DFT results

A neutral S antisite on the Se site in Ga<sub>2</sub>In<sub>2</sub>S<sub>3</sub>Se<sub>3</sub> [R3] (40-atom host supercell, chemical potentials taken from the elemental phases) was studied in LDA (remark: doubtful: it includes the strain energy of another functional's geometry), where its formation energy E<sub>f</sub> equals -0.3 eV.

Within r²SCAN, Al<sub>3</sub>Cu<sub>3</sub>Ni<sub>3</sub>Nb<sub>2</sub>Ti [Imm2] is found to have a transverse sound velocity v<sub>t</sub> of the polycrystalline aggregate of 2.990 km/s and a Debye temperature from elastic constants of 421.8 K.